First-principles data

r2SCAN ΔSCF on r2SCAN+rVV10 geometries run on clean Co(0001), surface Co atom (bonded to 9 Co, and to O of the adsorbate; 0.1 Å above the adsorbate-free surface's top heavy atom; one of 2 alike) beside intact adsorbed tBuCOOH, adsorption density 1.19 nm⁻² (remark: its lab check passed, but had no case like this; about the mean of a spin-split line) finished: Co 2p3/2 core-level shift with respect to the substrate line = -0.17 eV, Co 2p3/2 initial-state shift vs. the substrate line = -0.20 eV, final-state component of the Co 2p3/2 CLS (referenced to the substrate line) = 0.03 eV